DFT results

C in place of Si at the interface of Y3Si5(0001) on Si(111), 1.3×10¹⁴ per cm² by r2SCAN (remark: another sort of site lies lower; an idealized interface; this method failed its lab check) -> energy change on moving the impurity from the main interface site to a substitutional site in the silicon interior 0.06 eV, energy change on moving the solute from the main interface site to a substitutional site in the 6th Si atomic layer 0.05 eV, relative energy (Si site in the 3rd Si atomic layer vs. main interface site) 0.00 eV, E(Si site, 2nd atomic layer of Si) − E(main interface site) 0.56 eV, energy change on moving the impurity from the main interface site to a substitutional site in the first silicon atomic layer 0.54 eV, energy of an interstitial at the interface relative to the main interface site -0.05 eV
bilayer with HfSe3 on top of PtSe2 by r²SCAN+rVV10 with HSE06 band edges -> band offset CBM(top layer) − CBM(bottom layer) -0.569 eV
a-ZrO2 with a crystalline NbZn metal gate by r2SCAN (remark: a learned potential made the glass) -> workfunction of the detached gate metal 4.043 eV, unrelaxed work of adhesion 2.926 J m-2
TeO2(101) covered by Ta(100) by r²SCAN+rVV10 with HSE06 band edges (remark: this method failed a lab check: a barrier's change between two metals on one substrate) -> electron barrier height 1.74 eV, hole barrier height 2.38 eV
film of NiSb2(010) on Sr2ZnN2(001) by r²SCAN+rVV10 (remark: this method failed a lab check: work of separation) -> work per unit area to separate the interface into two free surfaces 1.09 J m-2
ZrSi2 on top of ZnSe(001) by r2SCAN -> interfacial energy per unit area (γ_int) -0.46 J m-2
Bi2MgO6(100) on top of AlN(10-10) by r²SCAN+rVV10 with HSE06 band edges -> band offset VBM(film) − VBM(substrate) -0.61 eV, band offset CBM(film) − CBM(substrate) -5.19 eV
a-ZrO2 with a CdCr metal gate by r2SCAN (remark: a learned potential made the glass; this method failed a lab check: effective work function on HfO₂) -> effective work function of the metal on the dielectric 3.870 eV